Crystal; Space group; System; Theory; Remark; Result
non-crystalline In–Ga–Zn oxide with [In]:[Ga]:[Zn] = 1:1:2; -; "Zn atom (with a share of the trapped electrons; neighbours O at 1.90, 2.02 and 2.09 Å; nearest metal Ga at 2.46 Å; 1.81 Å from the defect) at an O vacancy with one H 2.1 Å away (charge -1; as H on metal; the missing O was bonded to 1 Ga and 3 Zn; the metals nearest to the vacant site are Ga at 1.5 Å, Zn at 1.7 Å, Zn at 1.8 Å, Zn at 2.0 Å and Zn at 3.3 Å)"; DFT (r2SCAN); "not checked against measurements; a learned potential made the glass; it may ionize in a larger cell; metals trap two of the electrons, and in HSE06 such forms are almost never as stable as charge +1; without the cell's charged background, about 0.2 eV higher per unit of positive charge; with the core hole its sign may differ"; "initial-state Zn 1s binding-energy shift (relative to its element's mean in the defect-free film) 0.57 eV; initial-state Zn 1s binding-energy shift (relative to the same atom without the defect) 0.47 eV"
nickel monosilicide (NiSi); #62; antimony substitutional on silicon (Sb_{Si}); DFT (r2SCAN); -; "Bader charge of Sb 0.38 e; magnetic moment of Sb 0 μB; relaxation volume 10.7 Å³; shortest Sb-Ni distance 2.41 Å; shortest Sb-Si distance 2.79 Å"
O adatom on Co/Si-terminated CoSi(100) with 3.4 CO per nm² preadsorbed; -; slab cell with a surface area of 1.17 nm²; r²SCAN+rVV10//rev-vdW-DF2; "the same calculation in rev-vdW-DF2 missed its lab check on clean surfaces; the energy of spin polarization is rev-vdW-DF2's; the slab's lower magnetic state isn't used"; "formation energy (against H2O(g) and H2(g)) -0.50 eV; change in adsorption energy from the clean surface (positive if weaker) -0.04 eV"
c-silicon; -; gold–nitrogen defect pair (Au_{Si}–N_{Si}), most stable geometry for each charge state; DFT (r2SCAN); the spin is unsure; "relaxation volume (charge 0) -17.8 Å³; slope of the formation energy with tensile biaxial strain in the (001) plane (charge 0) 136 meV/%; slope of the formation energy with tensile strain under uniaxial stress along [110] (charge 0, minimum over orientations) 15 meV/%; slope of the formation energy with tensile strain under uniaxial stress along [110] (charge 0, maximum over orientations) 113 meV/%"
non-crystalline In–Ga–Zn oxide with [In]:[Ga]:[Zn] = 1:3:2; -; "In atom (bonded to 5 O; 2.78 Å from the defect) at interstitial H (charge +1; as a hydroxyl; nearest metals Zn at 2.5 Å, Zn at 2.5 Å, In at 2.6 Å, In at 2.7 Å and In at 2.8 Å)"; HSE06 on r²SCAN geometries; "such values missed their lab check, which had only other elements; a learned potential made the glass"; quadrupole coupling C_Q of ¹¹⁵In 228 MHz
hexagonal lanthanum oxide; #164; germanium substitutional on lanthanum (Ge_{La}), M_tot = 1 μ_B at q = -2, M_tot = 0 μ_B at q = -3; hybrid DFT (HSE06); "one charge is never the lowest (negative U); it has rearranged away from the named sites"; "transition level above valence band (-2/-3) 4.17 eV; transition level below conduction band (-2/-3) 1.07 eV"
third transition state in the aqueous cleavage of the Zr-N bond of ZrF3-NHZr(OH)3 (a cluster model of the oxidised surface of a nitride of Zr) by HF2⁻; -; "3 further explicit waters, etchant at 1 mol/L, a path on which the metal first binds the new group; at this point: Zr-N breaks"; ωB97M-V/SMD//B3LYP-D4; -; Zr-N Wiberg bond order (bond to the leaving group) 0.08
fluorinated (111)-oriented slab of bixbyite In2O3 with 3.4 × 10¹⁴ fluorine atoms per cm²; -; reaction In* + 3 F* + 3 SiI4(g) → In vacancy + InI3(g) + 3 SiFI3(g) at a top In atom (originally bonded to 3 O and 3 F), 1.78 nm² slab cell; rev-vdW-DF2//r²SCAN+rVV10; r2SCAN+rVV10 missed its lab check on which materials etch; overall reaction energy per atom removed 1.27 eV